First-principles data

We ran DFT (r2SCAN) on the (01-18) facet of NbMo4 [R-3m] and found that its electron work function is 4.27 eV. When the (114) surface of Zr12Tl3Sn [Pmmm] is calculated with DFT (r2SCAN), the electron work function is 3.64 eV. When the (10-11) facet of SnSb3 [R-3m] is calculated with r2SCAN+rVV10, the electron work function is 4.34 eV. When the (100) surface of W2Si [Fddd] is calculated with r2SCAN+rVV10, the electron work function is 4.61 eV. When the (110) facet of Rb2HgAsI6 [Fm-3m] is calculated with r2SCAN+rVV10, the electron work function is 4.97 eV. We ran DFT (r2SCAN) on the (101) surface of SrPtIn [Pnma] and found that its electron work function is 2.64 eV. We ran DFT (r2SCAN) on the (211) facet of CsCl-type GdRh and found that its electron work function is 3.12 eV. We ran DFT (r2SCAN) on the (11-6) facet of Mn4Fe2Ga3 [C2/m] and found that its electron work function is 4.53 eV. When the (10-10) facet of Sc2BiSe [P6_3/mmc] is calculated with DFT (r2SCAN), the electron work function is 3.94 eV. When the (105) surface of Mn4RuGa5 [P4/mmm] is calculated with DFT (r2SCAN), the electron work function is 4.52 eV. When the (011) facet of Y2Rh3Ga5 [Ibam] is calculated with DFT (r2SCAN), the electron work function is 4.05 eV. We ran DFT (r2SCAN) on the (40-3) surface of Dy2BC [C2/m] and found that its electron work function is 3.11 eV. When the (210) facet of Co2CuGe2 [Pnma] is calculated with DFT (r2SCAN), the electron work function is 4.48 eV. We ran r2SCAN+rVV10 on the (001) facet of La3AgO [Cmcm] and found that its electron work function is 2.62 eV. When the (102) surface of Sr2Au3As [Fmmm] is calculated with DFT (r2SCAN), the electron work function is 3.37 eV. We ran DFT (r2SCAN) on the (110) surface of Fe4CoGe [P4/mmm] and found that its electron work function is 4.70 eV. When the (0001) facet of Bi2Ga2Se5 [P-3m1] is calculated with r2SCAN+rVV10, the electron work function is 4.82 eV. We ran DFT (r2SCAN) on the (121) facet of MgFeCo [Imma] and found that its electron work function is 3.90 eV. We ran DFT (r2SCAN) on the (012) facet of BaRhIn3Sn [Pmma] and found that its electron work function is 3.74 eV. When the (151) facet of Ta3NbB [Cmcm] is calculated with r2SCAN+rVV10, the electron work function is 4.05 eV. When the (0001) facet of Ti6Al2C [P-3m1] is calculated with DFT (r2SCAN), the electron work function is 4.29 eV. We ran DFT (r2SCAN) on the (10-12) facet of Ta5N6 [P6_3/mcm] and found that its electron work function is 3.36 eV. When the (10-10) facet of TiMoN2 [P6_3/mmc] is calculated with DFT (r2SCAN), the electron work function is 3.64 eV. We ran r2SCAN+rVV10 on the (110) facet of ordered Hf0.5Ti0.5N [P4/mmm] and found that its electron work function is 2.38 eV. We ran DFT (r2SCAN) on the (110) facet of Sc3TlB [Pm-3m] and found that its electron work function is 2.90 eV. We ran DFT (r2SCAN) on the (131) surface of Y2Se [Cmcm] and found that its electron work function is 3.13 eV. When the (116) facet of LaGa2Al2 [I4/mmm] is calculated with DFT (r2SCAN), the electron work function is 3.87 eV. We ran DFT (r2SCAN) on the (31-1) surface of Co5Ir2 [C2/m] and found that its electron work function is 5.16 eV. When the (100) facet of Fe5Co [Cmmm] is calculated with DFT (r2SCAN), the electron work function is 4.88 eV. We ran DFT (r2SCAN) on the (2-1-16) facet of Mg8Au6Al [R-3] and found that its electron work function is 3.92 eV. We ran DFT (r2SCAN) on the (112) facet of V2NiGa [Immm] and found that its electron work function is 4.55 eV. We ran r2SCAN+rVV10 on the (20-1) facet of La2NiZn [P2_1/m] (spin polarisation off) and found that its electron work function is 2.62 eV.